Simulation summary

MgCdZnS3 in P3m1, neutral Zn vacancy, 24-atom cell, from the pure elements; PET-OMat-S (machine-learned potential); defect formation energy 4.05 eV
dhcp Al in P63/mmc, (0001) surface, 16.5 Å film; DFT (LDA) (remark: doubtful: it includes the strain energy of another functional's geometry); specific surface energy 0.98 J m⁻² [measured: Al (fcc, Fm-3m): mean surface energy 1.169 J/m² (polycrystal, ultrasonic measurement)]
K4HgP2(11-20) in No. 166, 11.2 Å film; HSE06@PBE; calculated min. direct gap 1.235 eV
Ga2TeSe in No. 164, nanosheet, 1 layer; optB86b-vdW; hole effective mass m_h* harmonically averaged over directions 0.190 m0
Ge3Sn3Si2 in No. 8; PET-MAD-S 1.6 (machine-learned potential); K_0 54 GPa
InGa2P3(10-10) in No. 186, 3.4 Å film; HSE06@PBE; ionization potential 5.81 eV
In2GaAsSb2(010) in No. 44, 6.7 Å film; DFT-PBE; E_vac − E_CBM 4.41 eV
InTe, sheet; DFT-PBE; calculated bandgap energy 1.19 eV